DFT results

compound; system; theory; remark; ¹⁷O QCC (C_Q) [MHz]; EFG asymmetry parameter η
am-In2O3; "O atom (bonded to 4 In; 3.45 Å from the defect) at an O vacancy holding one H (charge -1; as H on metal; the missing O was bonded to 3 In; nearest metals In at 1.4 Å, In at 1.9 Å, In at 2.3 Å, In at 3.1 Å and In at 3.8 Å)"; DFT (r2SCAN); "such values missed their lab check; a learned potential made the glass; metals trap two of the electrons, and in HSE06 such forms are almost never as stable as charge +1"; 3.67; 0.60